We ran r²SCAN+rVV10 on the reaction O-[C3H9Si]* + HfCp(OMe)3 → O-Hf(C5H5)(OMe)2* + [C3H9Si]OMe (HfCp(OMe)3 = (cyclopentadienyl)trimethoxohafnium) at a full inhibitor layer of (dimethylamino)trimethylsilane (bound by SiMe3(NMe2) + H* → SiC3H9* + C2H7N; 2.5 per nm²), less one molecule per cell, on amorphous HfO₂ surface bearing 6.7 OH groups per nm² (1.19 nm² cell) (remark: not checked against measurements; one patch of a glass that a learned potential made) and found that its reaction energy to the adsorbed products, relative to the separated reactants is -1.27 eV and its reaction energy from the separated reactants to the separated products is -1.23 eV. When the reaction C4H11O3Si* + H2 → Si(nBu)(OH)3 + H* at a full inhibitor layer of butyltrihydroxysilane (bound by Si(nBu)(OH)3 → SiC4H11O3* + ½ H2; 5.1 per nm²) on bare Ru(0001) (1.57 nm² cell) is calculated with rev-vdW-DF2//r²SCAN+rVV10 (remark: r2SCAN+rVV10 missed its lab check on layers' densities and losses; other bonds change too), the reaction energy to the adsorbed products, relative to the separated reactants is 0.29 eV, the reaction energy from the separated reactants to the separated products is 1.48 eV and the by-product desorption energy is 1.18 eV. When the reaction Ru(cymene)(chd·H)* + H2 → Ru(chd·H)(H2)* + cymene (with further changes of bonds) on amorphous SiO2 with 4.1 OH per nm², carrying the product of O-H* + Ru(cymene)(chd) → O-Ru(cymene)(chd·H)* (1.45 nm² cell) is calculated with r²SCAN+rVV10 (remark: not checked against measurements; one patch of a glass that a learned potential made; other bonds change too; the precursor's own reaction is doubtful; the slab has a lower form), the reaction energy to the adsorbed products, relative to the separated reactants is 0.70 eV, the reaction energy from the separated reactants to the separated products is 1.68 eV and the by-product desorption energy is 0.98 eV. We ran r²SCAN+rVV10 on the reaction C12H28NSi* → CH3* + C11H25NSi* at a full inhibitor layer of (dimethylamino)dimethyl(octyl)silane (bound by SiMe2(nOct)(NMe2) → SiC12H28N* + ½ H2; 1.1 per nm²) on bare TiN(100) (1.78 nm² cell) (remark: this method missed its lab check on layers' densities and losses; the products may lie far above their lowest places) and found that its reaction energy to the adsorbed products is 1.86 eV. We ran rev-vdW-DF2//r²SCAN+rVV10 on the reaction MoO2Cl2 → MoO2Cl* + Cl* at a full inhibitor layer of acetylacetone (enol) (bound by Hacac + OH* → C5H7O2* + H2O; 2.8 per nm²) on wurtzite CoO(0001) with 5.7 bridging OH per nm² (a model of native cobalt oxide) (1.40 nm² cell) (remark: not checked against measurements; this method nearly closes the oxide's gap) and found that its reaction energy to the adsorbed products, relative to the separated reactants is -1.93 eV. When the reaction O-H* + MoO2Cl2 → O-MoO2Cl* + HCl at a full inhibitor layer of pyridine (bound by pyridine → C5H4N* + H*; 2.0 per nm²) on amorphous MoO₃ with 4.1 OH/nm² (model of the native oxide on Mo) (1.46 nm² cell) is calculated with optB88-vdW//r²SCAN+rVV10 (remark: not checked against measurements; a structure isn't fully relaxed; one patch of a glass that a learned potential made), the reaction energy from the separated reactants to the separated products is -0.62 eV. When the reaction HfCl4 → HfCl3* + Cl* at a full inhibitor layer of aniline (bound by aniline → C6H6N* + ½ H2; 2.7 per nm²) on bare tungsten(110) (1.48 nm² cell) is calculated with rev-vdW-DF2//r²SCAN+rVV10 (remark: not checked against measurements), the reaction energy to the adsorbed products, relative to the separated reactants is -0.97 eV. When the reaction Si-H* + MoCl5 → Si-Cl* + MoHCl4 on β-Si₃N₄(0001) with 6.0 Si-H/nm² and 6.0 NH/nm² (1.50 nm² cell) is calculated with optB88-vdW//r²SCAN+rVV10 (remark: not checked against measurements), the reaction energy to the adsorbed products, relative to the separated reactants is -0.76 eV, the reaction energy from the separated reactants to the separated products is -0.21 eV and the by-product desorption energy is 0.55 eV.